At the transition-state theory on optB88-vdW//r2SCAN+rVV10 (no better than guessing on published processes) level, the initial uptake of tricarbonyl(trimethylenemethane)ruthenium after the inhibitor benzotriazole (100 Pa; a full layer wherever it stays) on bare (100)-oriented TiN relative to amorphous Si3N4 with surface group densities of 4.3 nm⁻² for NH2 and 4.3 nm⁻² for NH (precursor at 10 Pa) (remark: r2SCAN+rVV10 missed its lab check on sticking probabilities; first steps on ideal surfaces, not a film's selectivity; one patch of a glass that a learned potential made; the limits are for a further step that takes 1 s or no time; the slab has a lower form; this approach missed its lab check on selectivity; uptake on Si3N4 may be too low; uptake on TiN(100) is rough) shows a lower bound on log10 of the TiN(100):Si3N4 uptake-rate ratio at 150 °C of -44.3, a lower bound on log10 of the TiN(100):Si3N4 uptake-rate ratio at 250 °C of -36.2, a lower bound on log10 of the TiN(100):Si3N4 uptake-rate ratio at 350 °C of -30.7, an upper limit of log10 of the uptake rate on TiN(100) over that on Si3N4 at 150 °C of -38.5, an upper limit of log10 of the uptake rate on TiN(100) over that on Si3N4 at 250 °C of -29.4 and an upper limit of log10 of the uptake rate on TiN(100) over that on Si3N4 at 350 °C of -25.0.